Computed values

Crystal, Case, Theory, Remark, A_iso(¹³C) [MHz], ¹³C anisotropic hyperfine parameter b (A∥ = a + 2b) [MHz], Site spin magnetisation (Voronoi-cell integration) [electrons]
4H-carborundum, "substitutional beryllium impurity at the carbon site (Be_C), 4H polytype, charge +1, spin 3/2, on the quasi-cubic site of C, about C3v symmetry, nucleus: C with 4 Si at 1.87 to 1.89 Å, 3.17 Å from the atom with the most spin, mean of 3 alike", DD-PBE0 on HSE06 geometries, this charge is never the stable one, 4.71, 1.94, 0.055